crystal, symmetry, system, theory, minimum Al–Mg interatomic distance in charge state +1 [angstrom], minimum Al–Cd interatomic distance in charge state 0 [angstrom], minimum Al–Cd interatomic distance in charge state -1 [angstrom]
cubic ordered Mg0.75Cd0.25Te, #215, "aluminum at an interstitial site (Al_i), ordered alloy", r2SCAN+rVV10, 2.98, 2.63, 2.52